Simulation summary

* heterostructure of monolayer MoS2 on polar monolayer CuBiP2S6, 2×2 on 1×1 cells, the polar layer strained to fit: r²SCAN+rVV10 (remark: not checked against measurements) ε_biax(CuBiP2S6 layer) 1.48 %, magnitude of the electrostatic potential step across a lone CuBiP2S6 layer on this lattice 0.278 V, ε_biax(MoS2 layer) 0.00 %